Calculated properties

* nitrogen incorporated in place of oxygen in an amorphous oxide of In, Ga and Zn in the atomic ratio 1:1:4, E_F at the CB minimum, chemical potentials set to half the N2 and O2 energies, oxygen site previously 1.83 Å from Ga, 1.98 Å from Zn and 2.05 Å from In: DD-PBE0 (remark: a learned potential made the glass; not checked against measurements, and a related check on crystals missed; a single hole may be bound too weakly; one site in one model) ΔE_f (charge 0) 4.79 eV